Simulation summary

## GaAs (space group F-43m), ordered alloy with Al substituting for 1 of 8 Ga atoms, neutral Ga7AlAs8 cell of symmetry F-43m, in tension along [111], other stresses relaxed
RPBE results
true axial stress σt under 1% tensile strain: 1.12 GPa
true axial stress σt under 2.5% tensile strain: 2.71 GPa
true axial stress σt under 5% tensile strain: 5.14 GPa
true axial stress σt under 7.5% tensile strain: 7.17 GPa
true axial stress σt under 10% tensile strain: 8.71 GPa
true axial stress σt under 12.5% tensile strain: 9.62 GPa

## W (space group Im-3m), in uniaxial strain normal to (111), lateral lattice held
DFT-PBEsol results
true axial stress σt under 36% tensile strain: 52.8 GPa
true axial stress σt under 39% tensile strain: 52.0 GPa

## Ge (space group Fd-3m), under a constant hydrostatic pressure of 4 GPa, in tension along [100], other stresses relaxed, stress and strain counted from the hydrostatic state
DFT-r2SCAN results
true axial stress σt under 15% tensile strain: 16.1 GPa
true axial stress σt under 17.5% tensile strain: 17.7 GPa
true axial stress σt under 20% tensile strain: 19.1 GPa
true axial stress σt under 22.5% tensile strain: 20.2 GPa
true axial stress σt under 25% tensile strain: 20.6 GPa
true axial stress σt under 27.5% tensile strain: 20.0 GPa

## Cu (space group Fm-3m), in tension along [110], other stresses relaxed
RPBE results
true axial stress σt under 10% tensile strain: 4.03 GPa

## Si (space group Fd-3m), under a constant hydrostatic pressure of 8 GPa, in tension along [111], other stresses relaxed, stress and strain counted from the hydrostatic state
RPBE results
true axial stress σt under 15% tensile strain: 24.2 GPa
true axial stress σt under 17.5% tensile strain: 25.7 GPa
true axial stress σt under 20% tensile strain: 26.3 GPa
true axial stress σt under 22.5% tensile strain: 26.4 GPa
true axial stress σt under 25% tensile strain: 25.9 GPa
true axial stress σt under 27.5% tensile strain: 24.9 GPa

## TiN (space group Fm-3m), in uniaxial strain normal to (111), lateral lattice held
RPBE results
remark: past the first instability in r2SCAN
true axial stress σt under 15% tensile strain: 53.8 GPa
true axial stress σt under 18% tensile strain: 61.0 GPa
true axial stress σt under 21% tensile strain: 67.2 GPa
true axial stress σt under 24% tensile strain: 72.6 GPa
true axial stress σt under 27% tensile strain: 77.2 GPa
true axial stress σt under 30% tensile strain: 81.0 GPa

## SiO2 (space group P3121), α-quartz structure, in uniaxial strain normal to (10-10), lateral lattice held
DFT-r2SCAN results
true axial stress σt under 15% tensile strain: 21.7 GPa
true axial stress σt under 18% tensile strain: 27.5 GPa
true axial stress σt under 21% tensile strain: 33.2 GPa
true axial stress σt under 21.8% tensile strain: 34.6 GPa
true axial stress σt under 22.5% tensile strain: 35.9 GPa
true axial stress σt under 24% tensile strain: 38.6 GPa

## Mo (space group Im-3m), in tension along [211], other stresses relaxed
DFT-PBEsol results
true axial stress σt under 15% tensile strain: 26.4 GPa
true axial stress σt under 17.5% tensile strain: 28.1 GPa
true axial stress σt under 19.1% tensile strain: 28.5 GPa
true axial stress σt under 20% tensile strain: 28.3 GPa
true axial stress σt under 21.2% tensile strain: 27.5 GPa
true axial stress σt under 22.5% tensile strain: 24.8 GPa

## WSi2 (space group I4/mmm), C11b structure, under a constant hydrostatic pressure of 4 GPa, in tension along [001], other stresses relaxed, stress and strain counted from the hydrostatic state
DFT-r2SCAN results
true axial stress σt under 1% tensile strain: 5.53 GPa
true axial stress σt under 2.5% tensile strain: 13.0 GPa
true axial stress σt under 5% tensile strain: 23.3 GPa
true axial stress σt under 7.5% tensile strain: 31.0 GPa

## Rh (space group Fm-3m), under a constant hydrostatic pressure of 8 GPa, in tension along [100], other stresses relaxed, stress and strain counted from the hydrostatic state
RPBE results
remark: past the first instability in r2SCAN
true axial stress σt under 12.5% tensile strain: 30.0 GPa
true axial stress σt under 15% tensile strain: 32.2 GPa
true axial stress σt under 17.5% tensile strain: 33.7 GPa
true axial stress σt under 20% tensile strain: 34.9 GPa
true axial stress σt under 22.5% tensile strain: 36.1 GPa
true axial stress σt under 25% tensile strain: 37.1 GPa